Calculated properties

- BiRhBr6 in C2, sheet, 1 layer: DFT-LDA conduction-band effective mass 2.10 m₀
- SnS₂ (tin disulfide) in R3̄m, atomically thin sheet, 1 monolayer: HSE06+D3 conduction-band effective mass 0.36 m₀
- Bi2Sb4S3Te6 in Cm, sheet, 2 layers: HISS conduction-band effective mass 0.17 m₀
- Be2ZnHgS4 in Pm: PBEsol+D3 conduction-band effective mass 0.28 m₀
- InGeTe₃ in P3̄1m, atomically thin sheet, 2L: DFT-LDA conduction-band effective mass 0.08 m₀
- Hf2SSe3 in P21/m: rVV10 (remark: doubtful) conduction-band effective mass 0.51 m₀
- fluorite-type magnesium fluoride: DFT-LDA conduction-band effective mass 0.49 m₀
- ScInSi2O7 in Imma: r2SCAN meta-GGA conduction-band effective mass 0.49 m₀
- ZrTi₃Ni₄Ge₄ in P4̄3m: DFT (PBEsol) conduction-band effective mass 0.83 m₀
- Tl₂SeBr₆ in I4/m: r2SCAN meta-GGA conduction-band effective mass 0.48 m₀
- BeAg₂I₄ in I4̄2m: DFT-LDA conduction-band effective mass 0.23 m₀
- NiC₄N₂H₈O₄ in C2/m: rVV10 (remark: doubtful) conduction-band effective mass 2.13 m₀
- CsAg₂Cl₃ in Cmcm: r2SCAN meta-GGA conduction-band effective mass 0.48 m₀
- FrSeO₂F in P2₁/m: r2SCAN meta-GGA (remark: doubtful: the cell isn't fully relaxed) conduction-band effective mass 1.43 m₀
- Cs₂N₃Br in P4/mbm: HSE06 hybrid DFT conduction-band effective mass 0.68 m₀
- CdMn₂Br₆ in P3̄1m: rVV10 (remark: doubtful) conduction-band effective mass 2.69 m₀